formula & case & theory & remark & result \\
\hline
HfO$_2$($\bar{1}$11) (monoclinic, hydroxylated, 2.3 terminal OH nm⁻² + 2.3 bridging OH nm⁻²) & Cl atom (in C3H7Cl2Si; bonded to Si; accepting an H bond from O) of reacted Si(nPr)Cl3 (split into C3H7Cl2Si (on Hf and O) and Cl (on Hf)), adsorbate coverage of 0.76 per nm² & PBEsol ΔSCF on r2SCAN+rVV10 geometries & not checked against measurements; other products may be lower & core-level Cl 2p3/2 binding-energy shift (relative to Cl bonded to Si in gaseous Si(nPr)Cl3) -1.06 eV \\
Ru(0001) surface with a 1/4 ML p(2×2) oxygen adlayer in hcp hollow sites & Cl atom (bonded to Zr, and to Ru of the surface; one of 2 alike) of intact adsorbed ZrCl4, adsorbate coverage of 0.99 per nm² & r2SCAN ΔSCF on r2SCAN+rVV10 geometries & not checked against measurements & BE(Cl 2p3/2) + Φ(adsorbate-free surface) − BE(Cl 2p3/2, Cl bonded to Zr in ZrCl$_4$ gas) -2.31 eV; initial-state term of ΔE$_B$(Cl 2p3/2) relative to Cl attached to Zr in ZrCl$_4$ gas, after adding the work function Φ of the adsorbate-free surface 0.15 eV; final-state term of ΔBE(Cl 2p3/2) vs. Cl bonded to Zr in gas-phase ZrCl$_4$, after adding the work function Φ of the adsorbate-free surface -2.46 eV \\
NH$_2$/NH-terminated β-Si$_3$N$_4$(0001) with 6.0 NH$_2$ nm⁻² and 6.0 NH nm⁻² & Cl atom (bonded to Hf; accepting an H bond from N; one of 3 alike) of intact adsorbed HfCl4, adsorbate coverage of 0.67 per nm² & HSE06 ΔSCF on r2SCAN+rVV10 geometries & not checked against measurements & chemical shift ΔE$_b$ of the chlorine 2p3/2 binding energy relative to chlorine bonded to hafnium in HfCl$_4$ vapour -2.65 eV \\
bare Ir(111) & Cl atom (in ClSi; bonded to Si) of reacted SiCl2 (split into ClSi (on Ir) and Cl (on Ir)), coverage 0.98 per nm² & PBEsol ΔSCF on r2SCAN+rVV10 geometries & not checked against measurements; other products may be lower & BE(Cl 2p3/2) + Φ(adsorbate-free surface) − BE(Cl 2p3/2, Cl bonded to Si in SiCl$_2$ gas) -1.40 eV \\